Calculated properties

We ran PBE+D3(BJ) on bulk Janus 3R-MoSSe (+2% uniaxial deformation along [11-20]) and found that its hole effective mass (harmonic mean over directions) is 0.717 m0, its E(ε) − E(0) is 4.013 meV per atom and its axial stress under uniaxial loading (tensile positive) is 3.551 GPa.